Calculated properties

When SnGe<sub>5</sub>Se<sub>3</sub>Te<sub>2</sub>S [Cm] is calculated with r2SCAN meta-GGA (remark: doubtful: it includes the strain energy of another functional's geometry), the enthalpy of mixing ΔH<sub>mix</sub> from the Cm end members SnGe<sub>5</sub>Se<sub>3</sub>Te<sub>3</sub> and SnGe<sub>5</sub>Se<sub>3</sub>S<sub>3</sub> is 4.496 meV per atom.